Formula; Case; Theory; Remark; per-cell infrared absorption intensity summed over x and y in the surface plane [km/mol]
β-Si3N4(0001) surface terminated with 6.0 NH2 and 6.0 NH per nm²; band of the symmetric N-H stretch of NH2 bonded to Hf (one mode per cell) at the reacting site before the step N-Hf(NH2)(NMe2)2* + NH3 → N-Hf(NH2)2(NMe2)* + HNMe2 (earlier: Hf(NMe2)4 binds at N-H and loses NMe2 as HNMe2, then NH3 replaces the grafted group's NMe2 with NH2, releasing HNMe2), 1.5 nm² cell; DFT (PBEsol); "not checked against measurements; rough, from few k-points"; 4.8